Calculated properties

With r2SCAN, we obtain for Ti3CuAl2C [Fd-3m] an average QTAIM charge of Ti of 1.34 e, an average QTAIM charge of Cu of -2.77 e, an average QTAIM charge of Al of 0.48 e and an average QTAIM charge of C of -2.20 e.
Calculations on rhombohedral NiNaRb2Br6 [R-3m] with r²SCAN+U+rVV10 yield a volume of 29.9 Å³ per atom.
With r2SCAN, we obtain for tetragonal barium carbide a distance between nearest carbon atoms of 1.25 Å and a distance between the nearest barium and carbon atoms of 2.99 Å.
Calculations on monoclinic C10H17Br2N3 [P21] with r²SCAN+rVV10 yield an E_above_hull of 139 meV per atom, a cohesive energy of 4.38 eV atom⁻¹ and a calculated density of 1.78 g cm⁻³.
Calculations on Pu7PBr12 [R-3] with r²SCAN+U yield a volume of 34.9 Å³ per atom.
With r2SCAN, we obtain for monoclinic NiSrGe [C2/m] a strontium electric field gradient (V_zz) of -3.64 ×10²¹ V/m², a Sr-site field-gradient asymmetry parameter of 0.77, a magnitude of e²qQ/h at the Sr site of 26.8 MHz, a frequency of the uppermost Sr NQR line of 4.25 MHz, a nickel electric field gradient (V_zz) of -3.09 ×10²¹ V/m² and a Ni-site field-gradient asymmetry parameter of 0.25.
Calculations on L21 InZrAu2 with r2SCAN yield a single-crystal elastic constant C11 of 148 GPa, a single-crystal elastic constant C12 of 134 GPa and a single-crystal elastic constant C44 of 57.6 GPa.
Calculations on monoclinic GaAu2Mg3Ca2 [Cm] with r2SCAN yield a single-crystal elastic constant C11 of 70.9 GPa, a single-crystal elastic constant C12 of 45.0 GPa, a single-crystal elastic constant C13 of 27.6 GPa, a single-crystal elastic constant C22 of 69.5 GPa, a single-crystal elastic constant C23 of 51.0 GPa and a single-crystal elastic constant C33 of 75.0 GPa.